[HSE06] Sc2GaAlN4 in P4/mmm, No. 123, 1.5 GPa: lattice constant a = 3.061 Å, lattice constant c = 8.689 Å, density = 4.947 g/cm³, mean distance to the nearest neighbour = 2.133 Å, shortest distance from Sc to its first shell of neighbours = 2.143 Å, longest distance from Sc to its first shell of neighbours = 2.201 Å